crystal  space group  system  theory  remark  result
altaite (lead telluride)  -  Mo on the Pb site, on 1 of 16 sublattice sites  PBEsol  doubtful: the moment doesn't fit the electron count, so bands are partly filled on this k-mesh  cell spin magnetic moment 3.251 μB; largest on-site spin moment 2.296 μB
hexagonal LaHBr₂  P6₃/mmc  neutral La vacancy defect, 32-site supercell  r²SCAN+D3(BJ)  -  cell spin magnetic moment 1 μB; largest on-site spin moment 0.233 μB
monoclinic AgNCO  P2₁/m  P on the O site, on 1 of 8 sublattice sites  N12  -  cell spin magnetic moment 1 μB; largest on-site spin moment 0.184 μB
orthorhombic Al₄NP₂As  Pmm2  neutral P vacancy defect (site 2 of 2), 32-site supercell  r2SCAN  -  cell spin magnetic moment 0.999 μB; largest on-site spin moment 0.032 μB
NaCaVO4  Cmcm  Sn substituting for V, 1 in 4  r2SCAN  doubtful: two programs disagree under PBEsol  cell spin magnetic moment 1 μB; largest on-site spin moment 0.357 μB
CdSnWO6  P42nm  neutral Cd vacancy, 36-atom cell  PBEsol+SOC  -  cell spin magnetic moment 0.065 μB; largest on-site spin moment 0.013 μB
rhombohedral CaAl₂B₂O₇  R32  Cd on the Al site, on 1 of 8 sublattice sites  r2SCAN  -  cell spin magnetic moment 1 μB; largest on-site spin moment 0.506 μB
trigonal TiTa₃Mn₈  P3m1  neutral Mn vacancy defect (site 1 of 4), 36-site supercell  PBEsol  doubtful  cell spin magnetic moment 0.000 μB
tetragonal La₂BiSbTe₂  P-4m2  Mn on the Bi site, on 1 of 4 sublattice sites  r²SCAN+rVV10  doubtful: the moment doesn't fit the electron count, so bands are partly filled on this k-mesh  cell spin magnetic moment 5.556 μB; largest on-site spin moment 4.610 μB
CuInTe2  I-42d  Zr substituting for Cu, 1 in 8  PBEsol  doubtful: the moment doesn't fit the electron count, so bands are partly filled on this k-mesh  cell spin magnetic moment 1.5 μB; largest on-site spin moment 0.602 μB
triclinic Tl₃TiOF₅  P1  Nb on the Ti site, on 1 of 4 sublattice sites  PBEsol  -  cell spin magnetic moment 0.917 μB
benitoite-type BaSi₄O₉  -  Au on the Si site (6-fold site), on 1 of 8 sublattice sites  r2SCAN  -  cell spin magnetic moment 1 μB; largest on-site spin moment 0.414 μB
Cs2PbCrCl6  I4/m  Bi substituting for Pb, 1 in 4  HISS  -  cell spin magnetic moment 17 μB; largest on-site spin moment 3.743 μB
tetragonal Ca₂CoPt₃Si₄  P-4m2  neutral Si vacancy defect (site 2 of 3), 30-site supercell  r2SCAN  doubtful  cell spin magnetic moment 2.763 μB
trigonal Mg₂VI₆  P-31m  neutral F at an interstitial site, 27-site supercell  rVV10  -  cell spin magnetic moment 8 μB; largest on-site spin moment 2.474 μB
rhombohedral MgBe₂Zn₂S₅  R3m  Ga on the Zn site (site 2 of 2), on 1 of 6 sublattice sites  PBEsol  doubtful: the moment doesn't fit the electron count, so bands are partly filled on this k-mesh  cell spin magnetic moment 0.875 μB; largest on-site spin moment 0.200 μB
rhombohedral Cd₅HgTe₆  R3  neutral Cd vacancy defect (site 2 of 3), 24-site supercell  WC  doubtful: the moment doesn't fit the electron count, so bands are partly filled on this k-mesh  cell spin magnetic moment 0.578 μB; largest on-site spin moment 0.051 μB
orthorhombic In₂NP  Pmm2  neutral In vacancy defect (next to 4 P), 24-site supercell  r2SCAN  doubtful  cell spin magnetic moment 0.231 μB; largest on-site spin moment 0.035 μB
KCrO2  P63/mmc  neutral O vacancy, 32-atom cell  PBEsol  not the ground state  cell spin magnetic moment 24 μB; largest on-site spin moment 2.570 μB
rhombohedral Ba₆Ni₅O₁₅  R32  Ag on the Ni site (site 2 of 3), on 1 of 5 sublattice sites  AM05  -  cell spin magnetic moment 5 μB; largest on-site spin moment 1.734 μB
cubic ordered NaBr₀.₂₅I₀.₇₅  Pm-3m  neutral Br vacancy defect, 32-site supercell  r2SCAN  -  cell spin magnetic moment 0.999 μB; largest on-site spin moment 0.007 μB
monoclinic K₂NaInBr₄  P2/m  Pb on the Na site, on 1 of 4 sublattice sites  LDA  -  cell spin magnetic moment 1 μB; largest on-site spin moment 0.285 μB
triclinic ZnTiO₃ (zinc metatitanate)  P-1  neutral Zn vacancy defect, 30-site supercell  optB88-vdW+U  -  cell spin magnetic moment 2 μB; largest on-site spin moment 0.612 μB
monoclinic SrTa₂V₂O₁₁  Cm  Re on the Ta site (site 2 of 2), on 1 of 4 sublattice sites  r2SCAN  -  cell spin magnetic moment 2 μB